DFT results

According to transition-state theory on ωB97M-V//r²SCAN+rVV10, H2 adsorbed on a full inhibitor layer of hexamethyldisilazane (bound by SiMe3(NHSiMe3) + H* → SiC3H9* + SiC3H11N; 2.8 per nm²) on amorphous SiO₂ with 4.1×10¹⁴ OH/cm² (1.45 nm² cell) (remark: r2SCAN+rVV10 missed its lab check on layers' densities and losses; one patch of a glass that a learned potential made; the slab has a lower form) has a log10 of the rate constant of molecular desorption in s⁻¹ (150 °C) of 11.8, a log10 of the rate constant of molecular desorption in s⁻¹ (250 °C) of 11.7, a log10 of the rate constant of molecular desorption in s⁻¹ (350 °C) of 11.6 and a log10 of the rate constant of molecular desorption in s⁻¹ (450 °C) of 11.5.